DFT results

H-terminated Si(100)-(2×1) (one H per dimer atom), cell's unreacted Si-H bonds (7, held in place) around the step Si-H* + SiMe3(NMe2) → Si-SiMe3* + HNMe2, A_cell = 1.2 nm²
functional: PBEsol Born charges
remark: not checked against measurements; rough, from few k-points
summed infrared intensity of their stretches (before the step, field normal to the surface): 95 km/mol

amorphous SiO2 slab bearing 4.1 OH per square nanometer of surface, cell's unreacted O-H bonds (3, held in place) around the step O-H* + O-SiCl3* → (O)2SiCl2* + HCl (earlier: SiCl4 binds at O-H and loses Cl as HCl), A_cell = 1.5 nm²
functional: PBEsol Born charges
remark: not checked against measurements; one small patch, and a learned potential made the glass; rough, from few k-points
summed infrared intensity of their stretches (before the step, field normal to the surface): 146 km/mol

hydroxylated α-Al2O3(0001) slab bearing 15.3 bridging OH per square nanometer of surface, cell's unreacted O-H bonds (16, held in place) around the step O-H* + SiMe3Cl → O-SiMe3* + HCl, A_cell = 1.4 nm²
functional: PBEsol Born charges
remark: not checked against measurements; rough, from few k-points
summed infrared intensity of their stretches (before the step, field normal to the surface): 97 km/mol

Ge(100)-(2×1), with one OH and one H on each dimer, and every OH on the same side of the row, cell's unreacted Ge-H bonds (3, held in place) around the step O-H* + Hf(NMe2)4 → O-Hf(NMe2)3* + HNMe2, 1.3 nm² cell
functional: PBEsol Born charges
remark: not checked against measurements; the product may have lower forms; rough, from few k-points
summed infrared intensity of their stretches (after the step, field normal to the surface): 47 km/mol